[r2SCAN] wurtzite GaN [P63mc]: calculated energy gap = 2.5 eV; vs measured: band gap = 3.4 eV (wurtzite, at Γ)
[PBE+D3(BJ)] trigonal MoReS8Ti2 [P3m1], +2.25% shear strain between [11-20] and [1-100]: net spin moment = 0.0 μ_B/atom